Calculated properties

We ran rev-vdW-DF2 on the band of the O-H stretch of hydrogen-bonded OH bonded to Si (the lower in wavenumber of 2 such; 2 modes per cell) at the reacting site after the step O-H* + Si(nPr)(OMe)3 → O-Si(OMe)3* + C3H8 on amorphous SiO2 surface carrying 4.1 × 10¹⁴ OH/cm² (computational cell 1.5 nm² in area) (remark: not checked against measurements; one small patch, and a learned potential made the glass; the product may have lower forms) and found that its IR intensity per cell with the field normal to the surface is 170 km/mol.
When the band of the bend of NH bonded to two Si (mixed with the torsion of NH2 bonded to Si; the 3rd highest in wavenumber of 3 such; one mode per cell) at the reacting site before the step N-HfCl3* + NH3 → N-HfCl2(NH2)* + HCl (earlier: HfCl4 binds at N-H and loses Cl as HCl) on β-Si3N4(0001) with NH2 and NH coverages of 6.0 and 6.0 nm⁻² (computational cell 1.5 nm² in area) is calculated with rev-vdW-DF2 (remark: not checked against measurements), the IR intensity per cell with the field normal to the surface is 0.4 km/mol.
When the band of the umbrella of CH3 bonded to Si (one mode per cell) at the reacting site after the step SiH3CH3(g) → SiH3* + CH3* (at the two atoms of one dimer (bare Si and bare Si)) on otherwise H-terminated Si(001)-2×1 (computational cell 2.4 nm² in area) is calculated with r2SCAN+rVV10 (remark: not checked against measurements; the product may have lower forms), the IR intensity per cell with the field normal to the surface is 5.5 km/mol.
We ran PBEsol on the band of the umbrella of CH3 bonded to Al (2 modes per cell) at the reacting site after the step O-SiMe3* + AlMe3 → O-AlMe2* + SiMe4 (earlier: SiMe3(NMe2) binds at O-H and loses NMe2 as HNMe2) on hydroxylated α-Al2O3(0001) surface with 15.3 bridging OH groups per nm² (computational cell 1.4 nm² in area) (remark: not checked against measurements; the product may have lower forms; rough, from few k-points) and found that its in-plane IR intensity per cell (x + y) is 30 km/mol.